DFT results

| compound | system | method | remark | net Ir deposition per ALD cycle at 200 °C [atoms/nm²] |
|---|---|---|---|---|
| Ir thermal ALD on Ir(211) with Ir(acac)(CO)2 as the precursor and B2H6 as the co-reactant | doses: 10 Pa for 2 s then 100 Pa for 10 s, with 5 s purges, acac: acetylacetonate | a mean-field microkinetic model on optB88-vdW//rev-vdW-DF2 (worse than guessing on published processes) | this model missed its lab check; every site acts as a step edge in the model; the precursor already loosens a ligand as it lands; the model has no sink for the precursor's carbon, so any that stays limits growth; saturation is unsure, as dense layers rebuild the surface; no growth of Ir, with solid B favoured; that may be false, as this functional puts deposition too far uphill; not yet steady | 0.066 |